1. monoclinic HfO2 (P21/c), Al on Hf's site next to La on Hf's site, charge -2, atom: Hf with 7 O at 2.06 to 2.30 Å, 3.3 Å from the defect: r²SCAN QTAIM atomic charge of Hf in the ground state 2.62 e, change in Hf Bader charge relative to the perfect crystal -0.03 e